Q: What does r2SCAN+rVV10 give for C13H18N2O5 in P21?
A: The b-axis electron effective mass is 6.3 mₑ and the me* (4° from [001]) is 9.7 mₑ.

Task: estimate the r2SCAN result for Ac2O2(O2) in C2/m.
Answer: calculated smallest direct gap including spin–orbit coupling (SOC) 3.95 eV

Q: What does r2SCAN shifted to the HSE06 gap give for hexagonal KSb₄O₆I in P6/mmm?
A: The real part of the refractive index at 589 nm with the electric field perpendicular to c is 2.18 and the refractive index n in the crystallographic c direction at λ = 589 nm is 1.98.

Q: What does r2SCAN+rVV10 give for monoclinic ScTbTl₂Te₄ in P2/m (remark: 4f levels left out)?
A: The energy above the convex hull is 8 meV per atom, the mass per unit volume is 7.14 g/cm³ and the formation energy with SOC is -1.116 eV per atom.

Q: What does r2SCAN give for monoclinic Pt₂Ge₃ in P2₁/m?
A: The bulk modulus is 121 GPa.

Q: What does r2SCAN give for TaNbNi in Fddd?
A: The calculated band gap including spin-orbit coupling is 0.00 eV.

Q: What does r2SCAN give for Ag5Zn4Al in P4/mmm?
A: The absorption cross section per unit volume of a small sphere in water from 400 to 700 nm is 16 μm²/μm³ and the absorption cross section per unit volume of a small sphere in water from 700 to 1350 nm is 2.4 μm²/μm³.

Task: estimate the r2SCAN result for rhombohedral Al₆AuGd₂Si₄ in R3̄m.
Answer: bare intraband plasma frequency ħω_p 3.96 eV, minimum unscreened ħω_p over polarizations 1.50 eV, lowest volume plasmon energy Ep 15.54 eV, opaque-surface solar absorptance α_sol 49 %, light transmittance τv of a 10 nm layer 24 % and width of the hyperbolic region 0.25 eV

Task: estimate the r2SCAN result for Zr2Au3 in P4/nmm.
Answer: density of states at the Fermi level 0.41 per eV per atom

Q: What does r2SCAN give for trigonal In₂Pd₃Zr in P3̄m1?
A: The reflectance at a wavelength of 450 nm is 42 %, the reflectance at a wavelength of 550 nm is 44 %, the reflectance at a wavelength of 633 nm is 52 % and the reflectance at a wavelength of 650 nm is 51 %.

Task: estimate the r2SCAN result for rhombohedral SnIr₃Mg₂ in R3̄m.
Answer: real part of the dielectric function at 633 nm -4.7 and imaginary part of the dielectric function at 633 nm 25

Task: estimate the r2SCAN+U result for tetragonal CoAgAsO₄ in I4̄.
Answer: silver electric field gradient (Vzz) 7.57 ×10²¹ V/m², EFG asymmetry (Ag) 0.00, cobalt electric field gradient (Vzz) 3.98 ×10²¹ V/m², EFG asymmetry (Co) 0.00, magnitude of the Co quadrupole coupling constant 40.4 MHz and maximum cobalt nuclear quadrupole resonance (NQR) frequency 8.66 MHz

Q: What does r2SCAN give for YbNiSn in Pnma?
A: The mean Bader atomic volume of ytterbium is 16.5 Å³, the mean Bader atomic volume of nickel is 18.4 Å³ and the mean Bader atomic volume of tin is 25.2 Å³.

Task: estimate the r2SCAN result for Ag2CuCdCl6 in P1.
Answer: dNN(Cu–Cl) 2.30 angstrom, dNN(Cd–Cl) 2.51 angstrom and dNN(Ag–Cl) 2.57 angstrom

Task: estimate the r2SCAN+U result for triclinic MnMgF₅ in P1̄.
Answer: density of states effective mass for electrons 3.1 mₑ, 300 K effective density of conduction-band states NC 1.4e+20 cm^-3, spacing of the two lowest conduction bands in the spin channel of the CBM 2.61 eV, energy of the opposite-spin conduction band minimum above the CBM 0.59 eV, hole effective mass mp* 8.9 mₑ and valence-band density-of-states effective mass 5.7 mₑ

Q: What does r2SCAN give for HfNi2Zn in P63/mmc?
A: The Hf 5d PDOS per atom integrated over occupied states is 3.3, the occupied Hf 5d band centre relative to EF is -2.63 eV, the Ni 3d PDOS per atom integrated over occupied states is 8.9, the occupied Ni 3d band centre relative to EF is -2.09 eV, the Zn 3d PDOS per atom integrated over occupied states is 9.9 and the occupied Zn 3d band centre relative to EF is -7.36 eV.